Simulation summary

crystal, space group, case, functional, remark, result, lab value
monoclinic ordered PbZnS₀.₅TeSe₀.₅, "Pm, No. 6", -, DFT (PBEsol), -, formation energy -0.4 eV per atom, -
tetragonal Hf3 Se2, "I4/mmm, No. 139", lattice fixed to that of Hf₃Te₂, r2SCAN+D3(BJ), -, mean distance to the nearest neighbour 2.797 Å; mean distance from the Se site to its 5 nearest neighbours 2.801 Å, -
tetragonal Cl1 O2 Pb1 Y1, "I4mm, No. 107", -, SevenNet-l3i5 (machine-learned potential), without LO-TO splitting, highest zone-center phonon 478 cm⁻¹, -
orthorhombic In2 K1 Pb1 Rb1 Sn1, "Imm2, No. 44", -, MACE-MPA-0 (machine-learned potential), -, bulk modulus 14 GPa, -
rhombohedral Cs3 P1 S3, "R3m, No. 160", -0.75% uniaxial deformation along [11̄00], HSE06 hybrid DFT, -, "calculated smallest direct gap 3.473 eV; energy relative to the unstrained cell 0.102 meV/atom; uniaxial stress, positive in tension -0.088 GPa", -
orthorhombic O2 Rb2 Zn1, "Ibam, No. 72", lattice fixed to that of K₂ZnO₂, GW (G0W0 from r2SCAN), -, calculated band gap 4.5 eV, -
TiCu3, Pmmn, -, r2SCAN meta-GGA, without LO-TO splitting, highest zone-center phonon 276 cm⁻¹, -
orthorhombic Nb1 O4 Tl3, "Imm2, No. 44", -, DFT (PBEsol), -, transverse speed of sound in a polycrystal 1.188 km/s; elastic Debye temperature 143.2 K, -
H-LaBO₃, -, -, HSE06 hybrid DFT, -, calculated band gap 6.3 eV, -
CdSb2, I4122, +1.5% biaxial strain in the (110) plane, MACE-MPA-0 (machine-learned potential), -, lowest optical phonon at the zone centre (negative if imaginary) 28.68 cm⁻¹, -
tetragonal Cl1 Cs1 F1, "I4/mmm, No. 139", -, HSE06 hybrid DFT, -, volume 30 Å³ per atom, -
tetragonal Ca2 O7 Sr1 Ti2, "I4/mmm, No. 139", -, AM05, -, hole mass (harmonic mean over directions) 1.256 m_e, -
α-cristobalite GeO₂, -, -, r2SCAN meta-GGA, -, lattice constant a 4.983 Å; lattice constant c 7.114 Å; density 3.935 g/cm³; mean distance to the nearest neighbour 1.744 Å, "a = 4.99, c = 7.06 Å (α-cristobalite type); GeO2 (α): density 6.239 g/cm³"
orthorhombic Ge1 O4 Sr2, "Ama2, No. 40", -1% biaxial strain parallel to (010), r2SCAN meta-GGA, -, lowest optical phonon at the zone centre (negative if imaginary) 82.86 cm⁻¹; mean electronic relative permittivity 3.174; long-wavelength refractive index (mean over directions) 1.782, -
monoclinic Mg2 O6 Sr1 W1, "C2/m, No. 12", -, DFT (PBEsol), -, lowest optical phonon at the zone centre (negative if imaginary) -57.18 cm⁻¹; mean electronic relative permittivity 4.032; long-wavelength refractive index (mean over directions) 2.008, -
Cu4Zn2Sn2Se7S, P1, at 4.5 GPa, HSE06 hybrid DFT, -, calculated band gap 0.9 eV, -
tetragonal Li3 S4 Sb1, "I4̄2m, No. 121", -, SevenNet-l3i5 (machine-learned potential), -, formation energy -0.8 eV per atom, -
SrPdBr6, R-3m, -, DFT (PBEsol), without LO-TO splitting, highest zone-center phonon 238 cm⁻¹, -
MgCd3S4, P3m1, +1.5% uniaxial strain along [0001], PET-OMAD-S+D3(BJ) (machine-learned potential), -, volume 24 Å³ per atom, -
orthorhombic Ba1 Cd1 Cl6 Sr1, "Imm2, No. 44", -, r2SCAN+SOC, -, volume 28 Å³ per atom, -
rhombohedral ordered Si₀.₃Ge₀.₇, "R3m, No. 160", +2% biaxial strain parallel to (0001), r2SCAN meta-GGA, -, strain normal to the (0001) plane -0.658 %, -
monoclinic ordered Al₁.₅In₀.₅S₂Se, "Cm, No. 8", -, vdW-DF3-opt1, -, calculated band gap 2.1 eV, -
MgCdZn2S4, P-42m, +2% biaxial strain in the (001) plane, HSE06 hybrid DFT, -, lattice constant a 5.687 Å; lattice constant c 5.501 Å; density 3.693 g/cm³; mean distance to the nearest neighbour 2.410 Å; shortest distance from Cd to its first shell of neighbours 2.532 Å; longest distance from Cd to its first shell of neighbours 2.532 Å, -
monoclinic ordered TiTa₀.₅Nb₀.₅Cu₄, "C2/m, No. 12", -, DFT (PBEsol), doubtful: it relaxed to a cell whose proportions differ from the given one's by over 8%, bulk modulus 175 GPa, -